Simulation summary

formula; space group; case; method; remark; substitution energy [eV]
MoSi2-type Au₂Al; I4/mmm, no. 139; substitutional germanium on the aluminum site (GeAl), 1 of 16 replaced; rev-vdW-DF2; doubtful: it includes the strain energy of another functional's geometry; 1.39
TaSe3; P21/m; Pd substituting for Ta (site 2 of 2), 1 in 8; r2SCAN+rVV10; -; 3.35
BNbO₄; F-43m, no. 216; substitutional fluorine on the oxygen site (FO), 1 of 16 replaced; SevenNet-0 (machine-learned potential); -; 0.01
Ag₆SiSO₈; I4₁/amd, no. 141; substitutional niobium on the silver site (NbAg) (5-fold site), 1 of 12 replaced; N12; doubtful: it includes the strain energy of another functional's geometry; -1.82
PtPd₅GeSi₂; Amm2, no. 38; substitutional cadmium on the palladium site (CdPd) (site 3 of 3), 1 of 20 replaced; PET-OMat-S (machine-learned potential); -; 1.05
Fe₅Al₈; I-43m, no. 217; substitutional germanium on the aluminum site (GeAl) (11-fold site), 1 of 16 replaced; HSE06; doubtful: it includes the strain energy of another functional's geometry; 0.57
In₇GaP₄As₄; Pmm2, no. 25; substitutional sulfur on the arsenic site (SAs) (next to 4 In), 1 of 8 replaced; PBEsol; doubtful; -0.43
stannite-type copper zinc germanium selenide; -; substitutional niobium on the copper site (NbCu), 1 of 8 replaced; vdW-DF3-opt2; doubtful: it includes the strain energy of another functional's geometry; 1.00
niobium diselenide (NbSe₂); Cm, no. 8; substitutional arsenic on the selenium site (AsSe) (site 2 of 2), 1 of 24 replaced; BEEF-vdW; doubtful: it includes the strain energy of another functional's geometry; 1.45
Hf₃MoC₄; P-1, no. 2; substitutional silicon on the carbon site (SiC) (next to 5 Hf and 1 Mo), 1 of 16 replaced; r2SCAN; doubtful; 3.46
NaAg₂Cl₃; I4/mmm, no. 139; substitutional bromine on the chlorine site (BrCl) (next to 5 Ag and 1 Na), 1 of 15 replaced; HSE06; -; 0.20
V3AlC2; P63/mmc; N substituting for C, 1 in 16; PET-OMat-S (machine-learned potential); -; -1.05
alpha-Zn₃BPO₇; -; substitutional sulfur on the oxygen site (SO) (site 1 of 9), 1 of 28 replaced; HSE06; -; 3.16
Pd₆CuBi; P4/mmm, no. 123; substitutional lead on the bismuth site (PbBi), 1 of 4 replaced; r2SCAN; -; -0.08
palmierite-type barium orthovanadate; -; substitutional hafnium on the vanadium site (Hf_V), 1 of 4 replaced; SCAN+rVV10; doubtful: it includes the strain energy of another functional's geometry; 1.79
MoAl5; P6322; Zr substituting for Mo, 1 in 8; LDA; doubtful: it includes the strain energy of another functional's geometry; 0.30